r2SCAN+SOC run on tetragonal MgRh4In3 in #139, Tl incorporated on the In sublattice (site 1 of 2), 8.33% Tl doping finished: density of states N(E) averaged over approximately EF ± 0.4 eV = 0.248 states/eV per atom
r2SCAN meta-GGA run on monoclinic Na5GaGe2 in #11, Pb incorporated on the Ga sublattice, 1 of 4 replaced finished: energy of substitution = 1.03 eV
r2SCAN meta-GGA run on monoclinic In6P2As3Sb in #5, neutral In antisite on the As site (site 3 of 3), 36-atom supercell, elemental reference states finished: defect formation energy = 2.16 eV
DFT-LDA run on tetragonal CaBe2N2 in #140, (100) face, thickness t = 11.1 Å finished: conduction band minimum below the vacuum level = 3.32 eV
r2SCAN meta-GGA run on zeta′-Ag2Ga finished: density of states N(E) averaged over approximately EF ± 0.4 eV = 0.310 states/eV per atom
DFT (PBEsol) run on Hf2MnRh, (110) thin film, about 9 Å thick, with iron in place of the outermost manganese finished: density of states N(E) averaged over approximately EF ± 0.2 eV = 0.748 states/eV per atom, DOS spin polarization near EF = -16.90 %, highest spin moment of any atom = 0.593 μB
MACE-MPA-0 (machine-learned potential) run on Hf2RuRh in Fm-3m finished: atomic volume = 17.3 A^3/atom
DFT (PBEsol) run on rhombohedral YAgAl4Ge2 in #166, (11-20) face, thickness t = 8.4 Å finished: γ_surf = 1.12 J m-2
MACE-MPA-0 (machine-learned potential) run on rhombohedral RbLi2BiCl6 in #148 finished: elastic stiffness c44 = 4.79 GPa, Voigt-Reuss-Hill Poisson ratio ν_VRH = 0.294, polycrystalline longitudinal sound velocity = 2.881 km/s, transverse acoustic velocity vT in polycrystalline form = 1.555 km/s, Debye temperature (elastic) = 164.3 K
HSE06 hybrid DFT run on monoclinic Sn3Ge5Si4 in #8, neutral Sn antisite on the Si site (next to 1 Ge and 3 Sn), 36-atom supercell, elemental reference states (remark: doubtful: it includes the strain energy of another functional's geometry) finished: defect formation energy = 0.39 eV
DFT (PBEsol) run on rhombohedral Mn3Ga4 in #166, (0001) face, thickness t = 6.5 Å finished: average nearest-neighbor distance ⟨dNN⟩ = 2.505 Å, geometric slab thickness excluding atomic radii = 5.126 Å, shortest interatomic distance d_min = 2.462 Å
r2SCAN+SOC run on RuRh2Pt in I-4m2 finished: atomic volume = 14.0 A^3/atom
rVV10 run on In2SSe2 in C2/m finished: bulk modulus B0 = 19 GPa
HSE06 hybrid DFT run on MgPdGa in P-62m, (10-10) surface, 8.5 Å film finished: work function Φ = 4.23 eV
AM05 run on NiV2S4 in C2/m (remark: doubtful: it includes the strain energy of another functional's geometry) finished: E_f = -0.87 eV/atom
TASK run on monoclinic NaVO2F2 in #4, Pb incorporated on the Na sublattice, 1 of 4 replaced finished: M_tot per cell = 0.997 μB, highest spin moment of any atom = 0.529 μB